gas-phase dissociation CF3CF=CH2⁻ → CF3CCH2⁻ + F, parent molecule: 2,3,3,3-tetrafluoropropene | ωB97M-V//ωB97X-D3(BJ) (remark: not checked against measurements; the ion is at best metastable) | dissociation energy at 0 K 2.97 eV
gas-phase dissociation InMeBr2⁻ → InBr2 + CH3⁻ | ωB97M-V//ωB97X-D3(BJ) (remark: not checked against measurements) | dissociation energy at 0 K 4.24 eV
gas-phase dissociation GeMe3(SiH3)⁺ → GeMe2(SiH3) + CH3⁺ | ωB97M-V//ωB97X-D3(BJ) (remark: not checked against measurements) | dissociation energy at 0 K 4.51 eV
gas-phase dissociation SnMe3(SMe)⁻ → SnMe2(SMe) + CH3⁻ | ωB97M-V//ωB97X-D3(BJ) (remark: not checked against measurements; the ion is at best metastable) | dissociation energy at 0 K 2.72 eV
gas-phase dissociation Ir(MeCp)(chd)⁺ → Ir(MeCp) + chd⁺, chd: 1,3-cyclohexadiene | ωB97M-V//ωB97X-D3(BJ) (remark: not checked against measurements) | dissociation energy at 0 K 6.11 eV
gas-phase dissociation MoCl(NCMe)2⁺ → Mo(NCMe)2 + Cl⁺, NCMe: acetonitrile | ωB97M-V//ωB97X-D3(BJ) (remark: not checked against measurements) | dissociation energy at 0 K 12.43 eV
gas-phase dissociation nOctSH⁺ → CH3CH2CH2CH2CH2CH2CH2CH2S⁺ (rearranged) + H, parent molecule: 1-octanethiol | ωB97M-V//ωB97X-D3(BJ) (remark: not checked against measurements) | dissociation energy at 0 K 1.53 eV
gas-phase dissociation BH3(py)⁺ → BH3 + pyridine⁺, py: pyridine | ωB97M-V//ωB97X-D3(BJ) (remark: not checked against measurements) | dissociation energy at 0 K 2.05 eV
gas-phase dissociation Ru(dmbd)(CO)3⁻ (rearranged) → Ru(dmbd)(CO)2⁻ + CO, dmbd: 2,3-dimethylbutadiene | ωB97M-V//ωB97X-D3(BJ) (remark: not checked against measurements) | dissociation energy at 0 K 0.64 eV
gas-phase dissociation MgEtCl⁺ → MgCl + C2H5⁺ | ωB97M-V//ωB97X-D3(BJ) (remark: not checked against measurements) | dissociation energy at 0 K 1.94 eV
the gas-phase dissociation Si(OMe)2(OtBu)⁺ → Si(OMe)(OtBu) + OCH3⁺ (rearranged) | ωB97M-V//ωB97X-D3(BJ) (remark: not checked against measurements) | dissociation energy at 0 K 4.13 eV
the gas-phase dissociation RuHF3⁻ → RuF3 + H⁻ | ωB97M-V//ωB97X-D3(BJ) (remark: not checked against measurements) | dissociation energy at 0 K 4.70 eV